Calculated properties

Y9C (P63/mcm) was studied in r2SCAN, where its atomic volume equals 30.9 Å^3/atom. Within optB86b-vdW, Ag3RuS8 (P21/c) is found to have an atomic volume of 18.3 Å^3/atom. Within r2SCAN, Ta2Ir5Si (Cmc21) is found to have an atomic volume of 14.9 Å^3/atom. K7Ti7SbTe13 (P1) was studied in r2SCAN, where its atomic volume equals 30.4 Å^3/atom. Within r2SCAN, Ba2SnMo2N4 (P4/mnc) is found to have an atomic volume of 18.6 Å^3/atom. SnW2Se6 (R-3m) was studied in r2SCAN+rVV10, where its atomic volume equals 23.7 Å^3/atom. CrBi3As (P4/nmm) was studied in r2SCAN+rVV10, where its atomic volume equals 26.3 Å^3/atom. Within r2SCAN, Ta2NbO8 (P-1) is found to have an atomic volume of 13.3 Å^3/atom. Within r2SCAN+U, FeIn2AlO6 (P-6m2) is found to have an atomic volume of 11.3 Å^3/atom. Within r2SCAN+U, chromic fluoride (R-3c) is found to have an atomic volume of 12.9 Å^3/atom. BaAu3GaS4 (Pnna) was studied in r2SCAN, where its atomic volume equals 26.7 Å^3/atom. Within r2SCAN+rVV10, Pd5As3 (P3121) is found to have an atomic volume of 16.3 Å^3/atom. Within r2SCAN, CaMnTiN3 (C2/m) is found to have an atomic volume of 11.5 Å^3/atom. Within r2SCAN, NiInGe (P21/m) is found to have an atomic volume of 18.1 Å^3/atom. Within r2SCAN, Al3SbO6 (Cmc21) is found to have an atomic volume of 11.6 Å^3/atom. Within r2SCAN+rVV10, Cu3AlP2 (R3m) is found to have an atomic volume of 16.0 Å^3/atom.